tetragonal Al2NiMo [No. 123]
functional: PBEsol
N(E) within ~0.2 eV of EF: 0.636 states/eV per atom
mean Fermi velocity ⟨vF⟩: 2.519 10⁵ m/s
νH: 0.301
polycrystalline P-wave velocity: 6.662 km s⁻¹
polycrystalline shear wave velocity: 3.555 km s⁻¹
elastic-constant Debye temperature TD: 497.8 K